Within r²SCAN with spin–orbit coupling, Ca₄AsNTe in Cmcm is found to have a valence split off energy of 0.21 eV, a valence spin splitting of 0.00 meV, a valence spin splitting coefficient α of 0.00 eV Å, a conduction spin splitting of 0.00 meV and a conduction spin splitting coefficient α of 0.00 eV Å.